{"formula": "Y₃PdZn₃Si₂", "sg": "P31m, trigonal", "case": "neutral interstitial Pd, 27-atom host supercell, chemical potentials taken from the elemental phases", "xc": "DFT-PBEsol", "E_f [eV]": 1.25}